Co substituting for Ni at the (111) twin boundary in MnP-type NiSi, 0.88 solute atoms per nm² | LAK + Landauer transport (remark: the same calculation in r2SCAN missed its lab check on pure metals' clean boundaries; the solute hardly binds there; the solute's site lies off the boundary plane; may not be converged) | change in specific resistance relative to the clean grain boundary: 0.040 fΩ m² | specific resistance: 1.67 fΩ m² | R̄: 50.3 % | Landauer–Büttiker conductance per unit area: 0.3013 ×10¹⁵ S/m²
C54 TiSi₂ (101) twin boundary with Al substituting for Ti, 2.49 solute atoms nm⁻², cell setting with a shortest and c longest | r²SCAN + Landauer transport (remark: this method missed its lab check on pure metals' clean boundaries; may not be converged) | change in specific resistance relative to the clean grain boundary: 0.353 fΩ m² | specific resistance: 1.34 fΩ m² | R̄: 46.2 % | Landauer–Büttiker conductance per unit area: 0.3463 ×10¹⁵ S/m²
B at the Σ5 (310)[001] symmetric tilt boundary in body-centred cubic W, interstitial dopant, areal concentration 6.3×10¹⁸ m⁻² | r²SCAN + Landauer transport (remark: this method missed its lab check on pure metals' clean boundaries; the solute changed the boundary's structure; may not be converged) | change in specific resistance relative to the clean grain boundary: 1.17 fΩ m² | specific resistance: 2.31 fΩ m² | R̄: 66.7 % | Landauer–Büttiker conductance per unit area: 0.2892 ×10¹⁵ S/m²
fluorine-containing Σ = 3 (112)[1-10] symmetrical tilt boundary in face-centred cubic Ir, replacing Ir, 5.52 solute atoms per nm² | PBEsol + Landauer transport (remark: the same calculation in r2SCAN missed its lab check on pure metals' clean boundaries; may not be converged) | change in specific resistance relative to the clean grain boundary: 0.203 fΩ m² | specific resistance: 0.766 fΩ m² | R̄: 60.7 % | Landauer–Büttiker conductance per unit area: 0.7924 ×10¹⁵ S/m²
Si substituting for Cu at the Σ5 (310)[001] symmetric tilt grain boundary in θ-CuAl2, boundary loaded with 2.2 solute atoms per nm² | LAK + Landauer transport (remark: the same calculation in r2SCAN missed its lab check on pure metals' clean boundaries; may include another fault beside the boundary; the solute hardly binds there; the solute's site lies off the boundary plane; may not be converged) | change in specific resistance relative to the clean grain boundary: 0.132 fΩ m² | specific resistance: 0.656 fΩ m² | R̄: 37.3 % | Landauer–Büttiker conductance per unit area: 0.5690 ×10¹⁵ S/m²
substitutional Mn on the Co sublattice at the Σ3 (112)[1-10] symmetric tilt boundary in fluorite CoSi₂, boundary loaded with 0.96 solute atoms per nm² | LDA + Landauer transport (remark: the same calculation in r2SCAN missed its lab check on pure metals' clean boundaries; what a magnetic solute adds depends strongly on the functional; may not be converged) | change in specific resistance relative to the clean grain boundary: 0.14 fΩ m² | specific resistance: 1.72 fΩ m² | R̄: 58.6 % | Landauer–Büttiker conductance per unit area: 0.3397 ×10¹⁵ S/m²
W_Al at the Σ7 (321)[-111] STGB in CsCl-type NiAl, boundary loaded with 3.26 solute atoms per nm² | LAK + Landauer transport (remark: the same calculation in r2SCAN missed its lab check on pure metals' clean boundaries; may not be converged) | change in specific resistance relative to the clean grain boundary: 0.584 fΩ m² | specific resistance: 1.37 fΩ m² | R̄: 58.9 % | Landauer–Büttiker conductance per unit area: 0.4287 ×10¹⁵ S/m²
Al solute at the Σ7(0001) twist GB in hcp Ru, replacing Ru, 2.26 solute atoms per nm² | r²SCAN + Landauer transport (remark: this method missed its lab check on pure metals' clean boundaries; may not be converged) | change in specific resistance relative to the clean grain boundary: 0.17 fΩ m² | specific resistance: 0.797 fΩ m² | R̄: 57.3 % | Landauer–Büttiker conductance per unit area: 0.7194 ×10¹⁵ S/m²
Ru-decorated Σ19 (331)[1-10] symmetric tilt GB in face-centred cubic Cu, replacing Cu, 0.9 solute atoms per nm² | LAK + Landauer transport (remark: the same calculation in r2SCAN missed its lab check on pure metals' clean boundaries; may not be converged) | change in specific resistance relative to the clean grain boundary: 0.128 fΩ m² | specific resistance: 0.392 fΩ m² | R̄: 31.1 % | Landauer–Büttiker conductance per unit area: 0.7946 ×10¹⁵ S/m²
Ag-doped Σ3 (110) twist grain boundary of bcc Mo, replacing Mo, 2.37 solute atoms per nm² | PBEsol + Landauer transport (remark: the same calculation in r2SCAN missed its lab check on pure metals' clean boundaries; may not be converged) | change in specific resistance relative to the clean grain boundary: 0.137 fΩ m² | specific resistance: 0.878 fΩ m² | R̄: 51.2 % | Landauer–Büttiker conductance per unit area: 0.5835 ×10¹⁵ S/m²
Σ3 (111)[1-10] symmetric tilt grain boundary of CsCl-structured RuAl with substitutional Ta on Al sites, boundary loaded with 6.49 solute atoms per nm² | PBEsol + Landauer transport (remark: the same calculation in r2SCAN missed its lab check on pure metals' clean boundaries; the solute hardly binds there; the solute's site lies off the boundary plane; may not be converged) | change in specific resistance relative to the clean grain boundary: 0.39 fΩ m² | specific resistance: 1.89 fΩ m² | R̄: 72.3 % | Landauer–Büttiker conductance per unit area: 0.3828 ×10¹⁵ S/m²
substitutional Ti on the Al sublattice at the Σ11 (113)[1-10] symmetric tilt boundary in L12 Al₃Sc, boundary loaded with 1.81 solute atoms per nm² | LDA + Landauer transport (remark: the same calculation in r2SCAN missed its lab check on pure metals' clean boundaries; the functionals differ widely on the added resistance; what a magnetic solute adds depends strongly on the functional; the functionals differ on the solute's moment; may not be converged; its magnetic state is unsure) | change in specific resistance relative to the clean grain boundary: 0.090 fΩ m² | specific resistance: 1.81 fΩ m² | R̄: 50.9 % | Landauer–Büttiker conductance per unit area: 0.2818 ×10¹⁵ S/m²
W solute at the fcc Rh Σ3 (111)[1-10] STGB (coherent twin), replacing Rh, 1.33 solute atoms per nm² | LAK + Landauer transport (remark: the same calculation in r2SCAN missed its lab check on pure metals' clean boundaries; may not be converged) | change in specific resistance relative to the clean grain boundary: 0.0645 fΩ m² | specific resistance: 0.132 fΩ m² | R̄: 22.8 % | Landauer–Büttiker conductance per unit area: 1.729 ×10¹⁵ S/m²
Cu solute at the fcc Al Σ3 (111)[1-10] STGB (coherent twin), replacing Al, 1.21 solute atoms per nm² | LAK + Landauer transport (remark: the same calculation in r2SCAN missed its lab check on pure metals' clean boundaries; the solute hardly binds there; the solute's site lies off the boundary plane; the functionals differ widely on the added resistance; may not be converged) | change in specific resistance relative to the clean grain boundary: -0.014 fΩ m² | specific resistance: 0.121 fΩ m² | R̄: 14.2 % | Landauer–Büttiker conductance per unit area: 1.176 ×10¹⁵ S/m²